{"formula": "Y2Nb2C3", "sg": "P-1", "case": "neutral C vacancy (next to 2 Nb), 35-atom cell, from the pure elements", "xc": "MACE-MPA-0 (machine-learned potential)", "defect formation energy [eV]": 1.39}
{"formula": "HfPtTe8Zr2", "sg": "P3m1", "case": "neutral tellurium vacancy defect (site 3 of 8), 36-atom supercell, elemental reference states", "xc": "DFT-LDA", "remark": "doubtful: it includes the strain energy of another functional's geometry", "defect formation energy [eV]": 2.54}
{"formula": "CoGe2RuSr", "sg": "I-4m2", "case": "neutral cobalt vacancy defect, 25-atom supercell, elemental reference states", "xc": "r2SCAN+rVV10", "defect formation energy [eV]": 1.16}
{"formula": "Pt5S3Se6Te", "sg": "P3m1", "case": "neutral Li interstitial, 45-atom cell, from the pure elements", "xc": "rVV10", "defect formation energy [eV]": -1.26}
{"formula": "InSbSe3", "case": "neutral antimony vacancy defect in a sheet, 20-atom supercell, elemental reference states", "xc": "PET-OMat-S (machine-learned potential)", "defect formation energy [eV]": 2.06}
{"formula": "In3Ga4P5As2", "sg": "Cm", "case": "neutral Ga-on-P antisite (site 2 of 5), 42-atom cell, from the pure elements", "xc": "DFT (PBEsol)", "remark": "doubtful: it relaxed to a cell whose proportions differ from the given one's by over 8%", "defect formation energy [eV]": 2.00}
{"formula": "KLaTi2O6", "sg": "C2/m", "case": "neutral O vacancy (2-fold site), 30-atom cell, from the pure elements", "xc": "r2SCAN+rVV10", "defect formation energy [eV]": 6.12}
{"formula": "Au5Cu7", "sg": "C2/m", "case": "neutral copper vacancy defect (site 1 of 4), 36-atom simulation cell, Cu-rich chemical potentials", "xc": "r2SCAN+D3(BJ)-ATM+SOC", "remark": "doubtful: it includes the strain energy of another functional's geometry", "defect formation energy [eV]": 0.81}
{"formula": "AuCu2Mg", "sg": "P4/mmm", "case": "neutral interstitial nitrogen atom, 32-atom supercell, elemental reference states", "xc": "r2SCAN-L", "remark": "doubtful: it includes the strain energy of another functional's geometry", "defect formation energy [eV]": 0.53}
{"formula": "Al2Ga3P2Sb3", "sg": "R3m", "case": "neutral gallium-on-aluminum antisite defect (next to 3 P and 1 Sb), 30-atom supercell, elemental reference states", "xc": "r2SCAN meta-GGA", "defect formation energy [eV]": 0.39}
{"formula": "SrScPO", "sg": "Pmc21", "case": "neutral O interstitial, 32-atom cell, from the pure elements", "xc": "HSE06 hybrid DFT", "remark": "doubtful: it includes the strain energy of another functional's geometry", "defect formation energy [eV]": -2.62}
{"formula": "SrCaPI", "sg": "R3m", "case": "neutral P vacancy, 28-atom cell, from the pure elements", "xc": "PET-OMat-S (machine-learned potential)", "defect formation energy [eV]": 3.69}
{"formula": "Ag3As2Ca3Sb", "sg": "P31m", "case": "neutral silver-on-arsenic antisite defect, 27-atom supercell, elemental reference states", "xc": "PET-OMAD-S (machine-learned potential)", "defect formation energy [eV]": 2.56}
{"formula": "In3GaAl4As8", "sg": "Pm", "case": "neutral In-on-Al antisite (site 2 of 4), 32-atom cell, from the pure elements", "xc": "HSE06 hybrid DFT", "remark": "doubtful: it includes the strain energy of another functional's geometry", "defect formation energy [eV]": 0.57}
{"formula": "GaVZn2", "sg": "P4/mmm", "case": "neutral vanadium-on-zinc antisite defect, 32-atom supercell, elemental reference states", "xc": "r2SCAN+SOC", "defect formation energy [eV]": 0.43}
{"formula": "Ga5Zn3", "sg": "R-3m", "case": "neutral gallium vacancy defect (next to 2 Ga and 4 Zn), 32-atom simulation cell, Ga-rich chemical potentials", "xc": "SG4", "remark": "doubtful: it includes the strain energy of another functional's geometry", "defect formation energy [eV]": 0.48}
{"formula": "AgInZr2", "sg": "P4/mmm", "case": "neutral zirconium vacancy defect, 32-atom supercell, elemental reference states", "xc": "MACE-MPA-0 (machine-learned potential)", "defect formation energy [eV]": 1.65}
{"formula": "SrRuP", "sg": "P4/nmm", "case": "neutral Ru interstitial, 24-atom cell, from the pure elements", "xc": "vdW-DF3-opt2", "remark": "doubtful: it includes the strain energy of another functional's geometry", "defect formation energy [eV]": 1.63}
{"formula": "Cd2SeTe5Zn4", "sg": "P1", "case": "neutral zinc vacancy defect (site 1 of 4), 24-atom supercell, elemental reference states", "xc": "r2SCAN+SOC", "remark": "doubtful: it includes the strain energy of another functional's geometry", "defect formation energy [eV]": 2.39}
{"formula": "Cl5Cs3Mn", "sg": "I4/mcm", "case": "neutral native chlorine interstitial, 36-atom supercell, elemental reference states", "xc": "HSE06 hybrid DFT", "remark": "doubtful: it includes the strain energy of another functional's geometry", "defect formation energy [eV]": 0.35}
{"formula": "Se10Sn2TiZr2", "sg": "C2/m", "case": "neutral selenium vacancy defect (next to 1 Ti and 2 Zr), 30-atom supercell, elemental reference states", "xc": "SCAN+rVV10", "remark": "doubtful: it includes the strain energy of another functional's geometry", "defect formation energy [eV]": 2.73}
{"formula": "Mo3VS5Se3", "sg": "P3m1", "case": "neutral Se interstitial, 36-atom cell, from the pure elements", "xc": "SevenNet-0 (machine-learned potential)", "remark": "doubtful: it includes the strain energy of another functional's geometry", "defect formation energy [eV]": 2.13}
{"formula": "W3MoSe2Te6", "sg": "P-6m2", "case": "neutral Se-on-Te antisite (site 1 of 3), 36-atom cell, from the pure elements", "xc": "r2SCAN+rVV10", "defect formation energy [eV]": -0.78}
{"formula": "Si15C", "sg": "Cmm2", "case": "neutral Cu interstitial, 32-atom cell, Si-rich", "xc": "HSE06 hybrid DFT", "remark": "doubtful: it includes the strain energy of another functional's geometry", "defect formation energy [eV]": 1.46}